an O vacancy with added N near the interface of amorphous Al2O3 on amorphous InGaZn4O7, 0.2 Å into the amorphous InGaZn4O7 from interface 2 by r2SCAN (remark: one site in one model; the glass itself may hold the carrier; includes a wider rearrangement of the stack; the same calculation in HSE06 missed its lab check) -> transition level above valence band of amorphous InGaZn4O7 (+3/-1) 0.93 eV